{"formula": "α-cristobalite SiO₂(101) surface with 4.9 single silanol groups per nm²", "case": "band of the symmetric C-H stretch of CH3 bonded to O (one mode per cell) at the reacting site after the step O-HfCl3* + MeOH → O-HfCl2(OMe)* + HCl (earlier: HfCl4 binds at O-H and loses Cl as HCl), 1.6 nm² cell", "xc": "GGA-PBEsol", "remark": "such values missed their lab check in r2SCAN+rVV10; the product may have lower forms", "wave number (harmonic) [cm⁻¹]": 2926}